bare W(110), Mo(CO)6 adsorbed on a full inhibitor layer of benzotriazole (bound by benzotriazole → C6H5N3*; 2.0 per nm²), 1.48 nm² cell, gas at 10 Pa by transition-state theory on optB88-vdW//r²SCAN+rVV10 (remark: not checked against measurements; with estimated vibrations) -> log10 of the equilibrium fractional coverage of the molecular (non-dissociated) precursor state at 250 °C, ignoring its reactions -8.8
Si(100)-(2×1):H with one H per dimer atom, butanethiol adsorbed, in-plane cell area 1.18 nm², pressure of the gas 10 Pa by transition-state theory on rev-vdW-DF2//r²SCAN+rVV10 (remark: not checked against measurements) -> log10 of the equilibrium fractional coverage of the molecular (non-dissociated) precursor state at 250 °C, ignoring its reactions -9.6
bare Ru(0001), bis(2,4-dimethylpentadienyl)ruthenium adsorbed on a full inhibitor layer of aniline (bound by aniline → C6H6N* + ½ H2; 1.9 per nm²), 1.57 nm² cell, gas at 10 Pa by transition-state theory on r²SCAN+rVV10 (remark: not checked against measurements; with estimated vibrations) -> log10 of the equilibrium fractional coverage of the molecular (non-dissociated) precursor state at 250 °C, ignoring its reactions -5.2
bare C54-TiSi2(001), tricarbonyl(trimethylenemethane)ruthenium adsorbed on a full inhibitor layer of (dimethylamino)trimethylsilane (bound by SiMe3(NMe2) → SiC3H9* + C2H6N*; 1.3 per nm²), 1.57 nm² cell, gas at 10 Pa by transition-state theory on rev-vdW-DF2//r²SCAN+rVV10 (remark: not checked against measurements; the slab has a lower form; with estimated vibrations) -> log10 of the equilibrium fractional coverage of the molecular (non-dissociated) precursor state at 250 °C, ignoring its reactions -9.9